## 4H-silicon carbide, F(i)-O(i) complex, 4H polytype, charge 0, spin 1/2, about Cs symmetry, nucleus: Si with 1 O at 1.76 Å and 4 C at 1.83 to 2.22 Å, 2.22 Å from the atom with the most spin
HSE results
remark: this charge is never the stable one
N↑ − N↓ in the atom's Voronoi cell: 0.022 electrons
s-orbital spin population in the atom's PAW sphere: -0.003 electrons
p-orbital spin population in the atom's PAW sphere: -0.005 electrons
atomic d spin population ρd (PAW sphere): 0.016 electrons

## Si (silicon), Tc(i) defect, charge -1, spin 1, about Td symmetry, nucleus: Si with 4 Si at 2.31 to 2.36 Å, 4.77 Å from the atom with the most spin, mean of 4 alike
PBEsol on HSE06 geometries results
remark: sensitive to the k-mesh
N↑ − N↓ in the atom's Voronoi cell: 0.015 electrons

## monoclinic HfO2 in P21/c, interstitial H next to interstitial H, charge -1, spin 1/2, about Ci symmetry, nucleus: Hf with 7 O at 2.05 to 2.25 Å, 4.62 Å from the atom with the most spin, mean of 2 alike
PBEsol on HSE06 geometries results
remark: this charge is never the stable one
N↑ − N↓ in the atom's Voronoi cell: 0.010 electrons

## beta-silicon nitride, Ge(N) defect, charge 0, spin 1/2, on the N site with 3 Si at a mean 1.73 Å, about C3h symmetry, nucleus: Si with 4 N at 1.74 to 1.76 Å, 3.37 Å from the atom with the most spin, mean of 6 alike
r2SCAN on HSE06 geometries results
remark: this charge is never the stable one
N↑ − N↓ in the atom's Voronoi cell: 0.001 electrons

## alpha-Al2O3 in R-3c, F on O's site next to a vacancy of Al, charge 0, spin 1, about C1 symmetry, nucleus: F with 3 Al at 1.85 to 2.06 Å, part of the defect, 3.1 Å from the atom with the most spin
r2SCAN on HSE06 geometries results
N↑ − N↓ in the atom's Voronoi cell: 0.002 electrons

## alpha-quartz silica in P3221, P(Si)-Va(O) complex, charge 0, spin 1/2, about C1 symmetry, nucleus: P with 3 O at 1.60 to 1.64 Å, part of the defect, 2.62 Å from the atom with the most spin
r2SCAN on HSE06 geometries results
N↑ − N↓ in the atom's Voronoi cell: 0.284 electrons

## HfZrO4 in Pc, vacancy of O, polar orthorhombic phase, Hf and Zr in alternate (001) planes, charge +1, spin 1/2, on the O site with 1 Hf and 2 Zr at a mean 2.11 Å, about C1 symmetry, nucleus: Hf with 7 O at 2.04 to 2.27 Å, 6.48 Å from the atom with the most spin
DD-PBE0 on HSE06 geometries results
N↑ − N↓ in the atom's Voronoi cell: 0.004 electrons

## GaP (gallium phosphide), Va(P) defect, charge +2, spin 1/2, about C3v symmetry, nucleus: P with 4 Ga at 2.35 to 2.36 Å, 5.77 Å from the atom with the most spin, mean of 3 alike
r2SCAN on HSE06 geometries results
remark: this charge is never the stable one
N↑ − N↓ in the atom's Voronoi cell: 0.008 electrons

## C in Fd-3m, F on C's site, charge -1, spin 1, about C3v symmetry, nucleus: C with 4 C at 1.52 to 1.55 Å, 2.33 Å from the atom with the most spin, mean of 3 alike
r2SCAN on HSE06 geometries results
N↑ − N↓ in the atom's Voronoi cell: 0.033 electrons

## Si2N2O in Cmc21, Ti on Si's site, charge -2, spin 1, about C1 symmetry, nucleus: Ti with 1 O at 1.91 Å and 3 N at 2.05 to 2.08 Å, part of the defect and with the most spin
HSE results
remark: this charge is never the stable one; the ground state is unsure
N↑ − N↓ in the atom's Voronoi cell: 1.635 electrons
s-orbital spin population in the atom's PAW sphere: 0.012 electrons
p-orbital spin population in the atom's PAW sphere: 0.013 electrons
atomic d spin population ρd (PAW sphere): 1.521 electrons

## zinc-blende SiGe, Va(Ge)-Va(Si) complex, an ordered alloy, charge -3, spin 1/2, about C1 symmetry, nucleus: Si with 3 Ge at 2.41 to 2.51 Å, 4.28 Å from the atom with the most spin
PBEsol on HSE06 geometries results
remark: sensitive to the k-mesh
N↑ − N↓ in the atom's Voronoi cell: 0.048 electrons

## InP (indium phosphide), Va(In)-Va(P) complex, charge -1, spin 1/2, about C3v symmetry, nucleus: P with 4 In at 2.56 Å, 6.33 Å from the atom with the most spin, mean of 3 alike
r2SCAN on HSE06 geometries results
remark: this charge is never the stable one
N↑ − N↓ in the atom's Voronoi cell: 0.008 electrons